First-principles data

Q: What does HSE06 hybrid DFT give for Si substituting for Ge in ZrGeO4 in I41/a (25% Si)?
A: The calculated maximum bandgap in the neighbourhood of the Fermi energy is 5.793 eV and the calculated HOMO-LUMO gap is 5.793 eV.

Task: estimate the r2SCAN meta-GGA result for Ni substituting for Au in β-Ti3Au in Pm-3n (12.5% Ni).
Answer: density of states within about 0.4 eV of the Fermi energy 1.046 states/eV per atom

Q: What does r2SCAN meta-GGA give for TaNbGe4 in C2/m?
A: The lattice parameter a is 9.134 Å, the lattice constant b is 3.379 Å, the c-axis length is 6.771 Å, the theoretical density is 9.657 g/cm³, the mean NN distance is 2.765 Å and the interaxial angle β in the conventional cell is 111.8 degrees.

Task: estimate the HSE06 hybrid DFT result for TiIr₂In in P4/mmm (remark: doubtful: it includes the strain energy of another functional's geometry).
Answer: E_form -0.74 eV/atom

Q: What does r2SCAN meta-GGA give for the (100) surface of YMnFeGe2 in I-4m2 (7.8 Å film)?
A: The mean NN distance is 2.531 Å, the separation of the film's two opposite outermost atomic planes is 6.203 Å and the minimum nearest-neighbour distance is 2.373 Å.

Task: estimate the HSE06 hybrid DFT result for Ge substituting for Sb (site 2 of 3) in Ga5Al2P4Sb3 in Cm (1 in 9) (remark: doubtful).
Answer: net spin magnetisation per cell 0.000 μ_B and largest atomic spin magnetic moment 0.000 μ_B

Q: What does GGA-PBEsol give for L12 Mn₃Sb?
A: The net magnetization is 1.49 μ_B/atom.

Q: What does r2SCAN+D3(BJ) give for the Se_Cl defect in Sb₄O₅Cl₂ in P2₁/c (1 in 8)?
A: The net spin magnetisation per cell is 1 μ_B and the largest atomic spin magnetic moment is 0.430 μ_B.

Task: estimate the HSE06 hybrid DFT result for the v_Se× defect in a sheet of Mg₂SeI₂ (35-atom cell).
Answer: calculated maximum bandgap in the neighbourhood of the Fermi energy 1.832 eV and calculated HOMO-LUMO gap 1.832 eV

Q: What does HSE06 hybrid DFT give for the (001) surface of La2HfZrPt2 in Ibam (7.0 Å film)?
A: The calculated band gap is 0.00 eV.

Q: What does rVV10 give for TaMo2S6 in Cm?
A: The E_form is -1.03 eV/atom.

Task: estimate the MS-PBEl result for the (001) AgAl surface in Fd-3m (4.0 Å film) (remark: doubtful: it includes the strain energy of another functional's geometry).
Answer: E_surf 1.07 J m⁻²

Task: estimate the MACE-MPA-0 (machine-learned potential) result for Pt₄Cu in I4/m.
Answer: isotropic shear modulus μ (Hill approximation) 63.51 GPa, VRH Young's modulus 174.3 GPa, second-order elastic constant C11 297.8 GPa, second-order elastic constant C12 186.3 GPa, second-order elastic constant C13 199.2 GPa and second-order elastic constant C33 279.3 GPa

Q: What does GGA-PBEsol give for MgPb3Sn2Te6 in P-1?
A: The calculated maximum bandgap in the neighbourhood of the Fermi energy is 0.499 eV and the calculated HOMO-LUMO gap is 0.499 eV.

Q: What does HSEsol give for Au₃GeSb in P-1?
A: The density of states within about 0.2 eV of the Fermi energy is 0.276 states/eV per atom.

Q: What does HSE06 hybrid DFT give for the Pᵢ× defect in In₄N₃P in Pm (32-atom cell)?
A: The calculated HOMO-LUMO gap is 0.595 eV, the net spin magnetisation per cell is 1 μ_B and the largest atomic spin magnetic moment is 0.223 μ_B.

Task: estimate the HSE12 result for TaNbN₂ in P-62m.
Answer: calculated band gap 0.00 eV

Q: What does r2SCAN+rVV10 give for the Hf_Nb defect in NbVF₆ in Fm-3m (1 in 4) (remark: not the ground state)?
A: The substitution energy is -4.36 eV.

Q: What does HSE06 hybrid DFT give for a neutral Pb vacancy in Zr5Pb3O in P63/mcm (36-atom cell)?
A: The density of states within about 0.4 eV of the Fermi energy is 0.483 states/eV per atom.

Task: estimate the TASK result for SiGeS₄ in I4₁/a.
Answer: calculated band gap 1.95 eV

Q: What does r2SCAN+rVV10 give for the Ru_Fe defect in SrFe₂In₃ in Cmcm (1 in 8) (remark: not the ground state)?
A: The substitution energy is -0.51 eV.

Task: estimate the r2SCAN+rVV10 result for F substituting for S (site 1 of 2) in BaSr2S3 in Immm (1 in 15).
Answer: calculated maximum bandgap in the neighbourhood of the Fermi energy 2.709 eV and calculated HOMO-LUMO gap 0.000 eV

Task: estimate the PET-OMat-S (machine-learned potential) result for the (11-20) SrCuSb surface in P6₃/mmc (8.9 Å film).
Answer: E_surf 0.72 J m⁻²

Task: estimate the HSE06 hybrid DFT result for the F_O defect (4-fold site) in Na₂SiTeO₆ in R3 (1 in 24) (remark: doubtful: the result may have an error that comes from the set-up or the analysis).
Answer: average nearest-neighbor distance at the 2-coordinate dopant site 2.004 Å

Task: estimate the DFT-LDA result for the (010) Ti₂VSi₃ surface in Amm2 (3.7 Å film).
Answer: density of states within about 0.2 eV of the Fermi energy 1.171 states/eV per atom and largest atomic spin magnetic moment 0.000 μ_B

Q: What does B1WC give for the v_Te× defect (6-fold site) in Bi₂Sb₂Se₃Te₃ in C2/m (30-atom cell) (remark: doubtful)?
A: The calculated maximum bandgap in the neighbourhood of the Fermi energy is 0.420 eV and the calculated HOMO-LUMO gap is 0.420 eV.

Task: estimate the HSE06 hybrid DFT result for the (110) AuSbTe surface in C2/c (12.6 Å film).
Answer: EA 4.28 eV

Task: estimate the HSE06 hybrid DFT result for the Ag_Ge× defect in Ag₂PbGeS₄ in Ama2 (32-atom cell, from the pure elements) (remark: doubtful: it includes the strain energy of another functional's geometry).
Answer: energy of formation 4.57 eV

Q: What does r2SCAN meta-GGA give for Fe7Co in P-6m2?
A: The second-order elastic constant C33 is 650.2 GPa, the second-order elastic constant C44 is 167.8 GPa, the ν_VRH is 0.251, the longitudinal wave velocity of the polycrystalline aggregate is 7.783 km/s, the polycrystalline transverse sound velocity is 4.485 km/s and the Debye temperature from elastic constants is 691.2 K.

Q: What does PET-MAD-S 1.6 (machine-learned potential) give for the Te_Sb defect in CaCuSb in P6₃/mmc (1 in 8)?
A: The substitution energy is -0.44 eV.

Q: What does HSE06 hybrid DFT give for the (11-20) InAl₂P₂Sb surface in P3m1 (4.1 Å film) (remark: doubtful: it includes the strain energy of another functional's geometry)?
A: The E_surf is 0.42 J m⁻².

Task: estimate the GGA-PBEsol result for SrCaZr2O6 in Pmn21.
Answer: median of the optical transition energies 7.981 eV and energy relative to the composition-weighted average of SrZrO₃ and CaZrO₃ in their Pnma forms 7.423 meV per atom